GeO2 in the amorphous state, one He atom by transition-state theory on r2SCAN+rVV10 (remark: not checked against measurements; a learned potential made the glass; uncertain by an order of magnitude or more; a real film may be far more permeable) -> log10 of the permeability in mol/(m s Pa) (dilute gas, 25 °C, median over 5 cells) -16.3, log10 of the permeability in mol/(m s Pa) (dilute gas, 200 °C, median over 5 cells) -15.1, log10 of the permeability in mol/(m s Pa) (dilute gas, 400 °C, median over 5 cells) -14.4
GeSe2 in the amorphous state, one CH4 molecule, at the bottleneck in one periodic cell, closest contact 2.77 Å between H of the gas and Se of the glass, opening centred 2.25 Å from the nearest atom of the undisturbed structure by transition-state theory on r2SCAN+rVV10 (remark: not checked against measurements; a learned potential made the glass; uncertain by an order of magnitude or more; a real film may be far more permeable) -> log10 of the permeability in mol/(m s Pa) (that cell's, dilute gas, 25 °C) -27.7, log10 of the permeability in mol/(m s Pa) (that cell's, dilute gas, 200 °C) -22.8, log10 of the permeability in mol/(m s Pa) (that cell's, dilute gas, 400 °C) -20.3
InGaZnO4 in the amorphous state, one N2 molecule by transition-state theory on PBE0-D3(BJ) on r2SCAN+rVV10 geometries (remark: not checked against measurements; a learned potential made the glass; uncertain by an order of magnitude or more; a real film may be far more permeable; in some cells the gas reacts beyond the saddle, or the gas is partly an ion, which semilocal DFT favours, or a lower path may be missing, or what the saddle joins is unconfirmed, or the barrier is only a lower bound for its path, or one of the path's saddles is unconfirmed, so the barrier may be too low) -> log10 of the permeability in mol/(m s Pa) (dilute gas, 25 °C, median over 5 cells) -86.5, log10 of the permeability in mol/(m s Pa) (dilute gas, 200 °C, median over 5 cells) -60.4, log10 of the permeability in mol/(m s Pa) (dilute gas, 400 °C, median over 5 cells) -47.2
TiSi2O6 in the amorphous state, one NO molecule by transition-state theory on rev-vdW-DF2 on r2SCAN+rVV10 geometries (remark: not checked against measurements; a learned potential made the glass; the search can miss sites where the gas takes an electron or reacts; may hold only below about 10^5 Pa; uncertain by an order of magnitude or more; a real film may be far more permeable; in some cells the top is approximate, as no saddle converged) -> log10 of the permeability in mol/(m s Pa) (dilute gas, 25 °C, median over 5 cells) -30.7